| Crystal | Space group | System | Functional | Directionally averaged hole effective mass (harmonic mean) [mₑ] | Energy relative to the unstrained structure [meV per atom] | Mean in-plane stress σ_∥ (positive = tensile) [GPa] |
|---|---|---|---|---|---|---|
| Pb₂HfTiO₆ | P4mm | under biaxial strain of +2% in the (001) plane | GGA-PBEsol | 0.553 | 8.118 | 5.042 |